DFT results

compound  space group  case  method  remark  surface energy [J/m²]
CoMoP2(10-10) surface  P63/mmc  14.2 Å slab  PET-OMat-S (machine-learned potential)  -  1.66
YPtAg  Cmcm  (010) surface, 19.0 Å film  rev-vdW-DF2  doubtful: it includes the strain energy of another functional's geometry  1.70
Ti4C2PSe  P-6m2  (11-20) surface, 4.8 Å film  DFT (r2SCAN)  -  2.20
Cs2NaVO4  P21/m  (010) surface, 12.3 Å film  hybrid DFT (HSE06)  -  0.28